Computed values

gas-phase dissociation BPhCl2⁺ → BCl2⁺ + Ph
functional: ωB97M-V//ωB97X-D3(BJ)
remark: not checked against measurements
0 K dissociation energy: 3.17 eV

gas-phase dissociation ScEt2(NH2)⁺ → ScEt(NH2)⁺ (rearranged) + C2H5
functional: ωB97M-V//ωB97X-D3(BJ)
remark: not checked against measurements
0 K dissociation energy: 1.06 eV